| Compound | Symmetry | Case | Theory | Remark | Substitution energy [eV] |
|---|---|---|---|---|---|
| SnGe11 | Pm | Al substituting for Ge (site 1 of 11), 1 in 44 | r2SCAN+SOC | doubtful: it includes the strain energy of another functional's geometry | 0.07 |
| Au6Ag | P4/mmm | Zn substituting for Ag, 1 in 4 | DFT (PBEsol) | doubtful | -0.40 |
| tetragonal cesium silver indium chloride | I4/mmm | tellurium substitutional on chlorine (Te_Cl), 1 in 18 | PBEsol+D3(BJ) | doubtful: it includes the strain energy of another functional's geometry | 3.41 |
| cubic Ba2LuIrO6 | Fm-3m | platinum substitutional on iridium (Pt_Ir), 1 in 4 | DFT (PBEsol) | - | 0.66 |